Simulation summary

crystal, space group, system, method, remark, a_iso(²⁷Al) [MHz], b(²⁷Al) = (A_∥ − A_iso)/2 [MHz]
HfSiO4, I41/amd, "Al on Si's site next to F on O's site, charge +1, spin 1/2, about C1 symmetry, nucleus: Al with 3 O at 1.68 to 1.79 Å and 1 F at 1.73 Å, part of the defect, 1.79 Å from the atom with the most spin", r2SCAN on HSE06 geometries, the isotropic part lacks core polarization, -22.5, 1.04
wurtzite AlN, -, "germanium substitutional on aluminum adjacent to a boron substitutional on aluminum, charge 0, spin 1/2, about C1 symmetry, nucleus: Al with 4 N at 1.88 to 1.90 Å, 6.12 Å from the atom with the most spin", r2SCAN on HSE06 geometries, "this charge is never the stable one; rough, as it's sensitive to the k-mesh; the isotropic part lacks core polarization", 40.7, 1.18
α-Al2O3, R-3c, "hafnium substitutional on aluminum adjacent to a gallium substitutional on aluminum, charge 0, spin 1/2, about C3 symmetry, nucleus: Al with 6 O at 1.80 to 2.00 Å, 3.79 Å from the atom with the most spin, mean of 3 alike", PBEsol on HSE06 geometries, this charge is never the stable one; the isotropic part lacks core polarization, 14.9, 0.80
ordered Hf0.5Zr0.5O2, Pc, "aluminum substitutional on zirconium adjacent to an aluminum substitutional on hafnium, polar orthorhombic phase, Hf and Zr in alternate (001) planes, charge -1, spin 1/2, about C1 symmetry, nucleus: Al with 6 O at 1.85 to 1.99 Å, part of the defect, 1.99 Å from the atom with the most spin", r2SCAN on HSE06 geometries, this charge is never the stable one; the isotropic part lacks core polarization, -22.1, 0.68
wurtzite GaN, P63mc, "Al on Ga's site next to Li on Ga's site, charge 0, spin 1, about C1 symmetry, nucleus: Al with 4 N at 1.84 to 1.92 Å, part of the defect, 3.86 Å from the atom with the most spin", DD-PBE0 on HSE06 geometries, the isotropic part lacks core polarization, -1.68, 0.22